DFT (LDA) gives the (110) surface of CoNi2Cu (P4/mmm) (7.0 Å film) a DOS within ~0.2 eV of EF of 1.139 states/eV per atom, a spin polarization ratio near the Fermi energy of -62.96 % and a largest on-site spin moment of 1.802 Bohr magnetons.

r²SCAN+SOC gives GaAu2Y3Mg3 (P-62m, hexagonal) (remark: doubtful) a DOS within ~0.2 eV of EF of 0.569 states/eV per atom.

DFT-HSE06 gives AlZn2CaSi (Imm2, orthorhombic) a DOS within ~0.2 eV of EF of 0.173 states/eV per atom.

MS-PBEl gives InNiPtHf (F-43m, cubic) a DOS within ~0.2 eV of EF of 0.616 states/eV per atom and a mean Fermi speed of 4.619 10⁵ m/s.